Simulation summary

ωB97M-V/SMD//B3LYP-D4 run on the aqueous cleavage of the Hf-O bond of Hf(OH)3-OSi(OH)3 (a cluster model of a silicate of Hf) by H3PO4, 3 further explicit waters, etchant at 1 mol/L, a path on which the metal first binds the new group (remark: this method missed its lab check; includes the metal's uptake of water; the metal may hold too few waters; forms with a further bridge, which can be much lower, were left out) finished: relative Gibbs energy of TS1 (Hf-O formation, 25 °C, separated reactants taken as zero) = -30.5 kJ/mol, relative Gibbs energy of the post-reaction complex (25 °C, separated reactants as zero) = -68.7 kJ/mol
ωB97M-V/C-PCM//B3LYP-D4 run on the aqueous cleavage of the Si-Si bond of Si(SiH3)F2-SiH3 (a cluster model of silicon) by F⁻, 1 further explicit water, etchant at 1 mol/L, associative path (remark: this method missed its lab check; no saddle was found, so a constrained structure stands in for it; in ωB97M-V/SMD it lies below a neighboring minimum, so is no barrier from that side; with so few waters the separated reactants lie too high, so the etchant seems too reactive) finished: relative Gibbs energy of TS1 (Si-F formation, 25 °C, separated reactants taken as zero) = 27.8 kJ/mol, relative Gibbs energy of TS2 (Si-Si cleavage, 25 °C, separated reactants = 0) = 1.2 kJ/mol
r2SCAN-D4/SMD//B3LYP-D4 run on H3PO4 attack on the Si-O bond of the Si(OH)3-OAl(OH)3⁻ cluster, a model of Al silicate, in water, microsolvated by 3 extra waters, 1 mol/L etchant, associative route (remark: this method missed its lab check; includes the metal's uptake of water; the metal may hold too few waters; forms with a further bridge, which can be much lower, were left out) finished: relative Gibbs energy of TS1 (Si-O formation, 25 °C, separated reactants taken as zero) = 32.1 kJ/mol, ΔG of the first intermediate (adduct) vs. separated reactants at 25 °C = 20.8 kJ/mol
LC-ωPBE-D3(BJ)/SMD//B3LYP-D4 run on GeH(OH)2-SiH3 + HF2⁻ + NH4⁺ reaction (aqueous, Ge-Si cleavage, SiGe cluster model), 3 more waters included explicitly, 1 mol dm⁻³ etchant with its components already associated, proceeds associatively (remark: this method missed its lab check; no saddle was found, so a constrained structure stands in for it) finished: relative Gibbs energy of TS1 (Ge-F formation, 25 °C, separated reactants taken as zero) = 54.3 kJ/mol
r2SCAN-D4/SMD//B3LYP-D4 run on Ge–Si oxidation by HO2⁻(aq) in SiGe modeled as the Ge(SiH3)F2-SiH3 cluster, 3 extra explicit H2O, [etchant] = 1 M, multistep oxidation pathway (remark: this method missed its lab check; no saddle was found, so a constrained structure stands in for it) finished: relative Gibbs energy of TS1 (Ge-O formation, 25 °C, separated reactants taken as zero) = 13.7 kJ/mol, ΔG‡ for Ge-Si bond cleavage via TS3 measured from the separated reactants at 25 °C = -11.8 kJ/mol